First-principles data

[HSE06 ΔSCF on r2SCAN+rVV10 geometries] hydroxyl-covered monoclinic HfO₂(001) with a bridging OH density of 7.6 × 10¹⁴ cm⁻², surface Hf atom (bonded to 6 O, and to Cl of the adsorbate; 1.1 Å below the adsorbate-free surface's top heavy atom) beside the adsorbed product of the step O-H* + AlMe2Cl → O-AlMeCl* + CH4, adsorption density 0.95 nm⁻² (remark: its lab check passed, but had no case like this; its calibration, in a metal, may not carry over; the product may have lower forms; less sure for a transition metal in a compound): Hf 4f7/2 binding energy (referenced to the vacuum level of the adsorbate-free surface, calibrated to one measured line) = 21.42 eV